Calculated properties

r²SCAN predicts that AlIn2As2Sb(11-20) surface [P3m1, #156] (4.3 Å slab) has a surface energy per unit area of 0.4 J/m².

PET-OMAD-S (machine-learned potential) predicts that the (010) surface of TiW3 [Cmmm] (9.0 Å film) has a surface energy per unit area of 3.0 J/m².

GGA-PBE gives Ruddlesden-Popper rubidium tetrachlorocadmate(100) surface (5.2 Å slab) (remark: doubtful: it includes the strain energy of another functional's geometry) a surface energy per unit area of 0.1 J/m².

GGA-PBEsol predicts that δ′-niobium(III) nitride(10-10) surface (10.3 Å slab) (remark: doubtful: it includes the strain energy of another functional's geometry) has a surface energy per unit area of 2.6 J/m².

MEAM (force field) predicts that the (001) face of Li (elemental lithium) [Fm-3m, #225] (10.8 Å slab) has a surface energy per unit area of 0.4 J/m².

GGA-PBEsol predicts that Pt2Mo(001) surface [Immm, #71] (4.1 Å slab) has a surface energy per unit area of 2.8 J/m².

GGA-PBE gives the (11-20) face of TiAl (titanium monoaluminide) [P-6m2, #187] (7.1 Å slab) (remark: doubtful: it includes the strain energy of another functional's geometry) a surface energy per unit area of 1.6 J/m².

PET-MAD-S 1.6 (machine-learned potential) predicts that Al2InAs3(100) surface [I-4m2, #119] (6.1 Å slab) has a surface energy per unit area of 0.8 J/m².

GGA-PBE predicts that CrTiH(010) surface [Amm2, #38] (8.0 Å slab) (remark: doubtful) has a surface energy per unit area of 2.1 J/m².

GGA-PBEsol gives ZnCu3Ce2(010) surface [Cm, #8] (8.8 Å slab) a surface energy per unit area of 1.6 J/m².

GGA-PBEsol predicts that NiAs-type CuSn(10-10) surface (10.7 Å slab) has a surface energy per unit area of 1.0 J/m².

GGA-PBE predicts that CrTiN2(110) surface [P4/mmm, #123] (4.2 Å slab) (remark: doubtful: it includes the strain energy of another functional's geometry) has a surface energy per unit area of 1.2 J/m².

GGA-PBEsol predicts that Pb2SSe(11-20) surface [R-3m, #166] (4.3 Å slab) (remark: doubtful: it includes the strain energy of another functional's geometry) has a surface energy per unit area of 0.3 J/m².

PET-OMat-S (machine-learned potential) predicts that Co4Ru(001) surface [C2/m, #12] (10.5 Å slab) has a surface energy per unit area of 2.7 J/m².

r²SCAN gives FeB-type titanium monosilicide(100) surface (13.1 Å slab) (remark: doubtful: it includes the strain energy of another functional's geometry) a surface energy per unit area of 2.4 J/m².

GGA-PBE gives Nb2TaHfN4(11-20) surface [P3m1, #156] (7.5 Å slab) a surface energy per unit area of 2.4 J/m².

GGA-PBEsol gives hexagonal close-packed elemental lead(0001) surface (14.6 Å slab) (remark: doubtful: it includes the strain energy of another functional's geometry) a surface energy per unit area of 0.4 J/m². Experiment gives Pb (fcc, Fm-3m) a mean surface energy of 0.56 J/m².

GGA-PBE gives Hg2SSe(10-10) surface [P63mc, #186] (3.8 Å slab) a surface energy per unit area of 0.1 J/m².

BLYP gives InAuTe2(11-20) surface [R3m, #160] (9.3 Å slab) (remark: doubtful: it includes the strain energy of another functional's geometry) a surface energy per unit area of 0.0 J/m².

r²SCAN predicts that MoW2Nb(010) surface [Cmm2, #35] (9.0 Å slab) (remark: doubtful: it includes the strain energy of another functional's geometry) has a surface energy per unit area of 3.1 J/m².

r²SCAN gives the (10-10) face of nickeline (nickel monoarsenide) (15.6 Å slab) a surface energy per unit area of 0.9 J/m².

DFT-LDA predicts that Mo2W(001) surface [Cmcm, #63] (6.7 Å slab) (remark: doubtful: it includes the strain energy of another functional's geometry) has a surface energy per unit area of 3.6 J/m².

MACE-MPA-0 (machine-learned potential) gives MgNaAs(001) surface [P4/nmm, #129] (14.4 Å slab) a surface energy per unit area of 0.3 J/m².

PBE+D3 predicts that the (111) surface of Mg3P2 [Pn-3m] (10.4 Å film) (remark: doubtful: it includes the strain energy of another functional's geometry) has a surface energy per unit area of 0.6 J/m².

GGA-PBEsol predicts that AlIn2Sc2N5(100) surface [C2/m, #12] (13.7 Å slab) has a surface energy per unit area of 2.6 J/m².

r²SCAN gives the (10-10) surface of W2AlN [P63/mmc] (4.9 Å film) (remark: doubtful: it includes the strain energy of another functional's geometry) a surface energy per unit area of 2.2 J/m².

GGA-PBEsol predicts that ZnCd4S2Se3(100) surface [Imm2, #44] (6.2 Å slab) has a surface energy per unit area of 0.4 J/m².

MACE-MPA-0 (machine-learned potential) predicts that Cu3InO2(0001) surface [R-3m, #166] (9.7 Å slab) has a surface energy per unit area of 0.1 J/m².

PET-OMat-S (machine-learned potential) gives the (110) surface of BN [F-43m] (12.8 Å film) a surface energy per unit area of 2.8 J/m².

PBEsol+D3(BJ) predicts that HgCdTe2(11-20) surface [P3m1, #156] (9.2 Å slab) (remark: doubtful: it includes the strain energy of another functional's geometry) has a surface energy per unit area of 0.4 J/m².

DFT-LDA predicts that Cd2MgO3(10-10) surface [P-3m1, #164] (11.2 Å slab) (remark: doubtful: it includes the strain energy of another functional's geometry) has a surface energy per unit area of 2.0 J/m².

DFT-LDA gives SnCuMg(110) surface [F-43m, #216] (10.9 Å slab) (remark: doubtful: it includes the strain energy of another functional's geometry) a surface energy per unit area of 1.1 J/m².